Crystal & System & Method & Remark & Shortest bond from adsorbate Cl to surface Hf [Å] & Shortest bond from adsorbate Hf to surface F [Å] & Largest change in Hf-Cl bond length on adsorption [Å] \\
\hline
HfCl4 on non-crystalline HfO2 with 6.7 F per nm² & coverage 0.84 × 10¹⁴ cm⁻², molecular state & r2SCAN+rVV10 & one small patch, and a learned potential made the glass; the surface is metastable, as it has a lower form; a bond of the surface opens & 2.67 & 2.15 & 0.246 \\